We ran HSE06 on C<sub>13</sub>H<sub>20</sub>O<sub>7</sub> [P2<sub>1</sub>] and found that its calculated E<sub>g</sub> is 6.2 eV.
We ran r2SCAN on Ca4Pd2Cu [Cm] and found that its density of states at the Fermi level is 0.38 per eV per atom.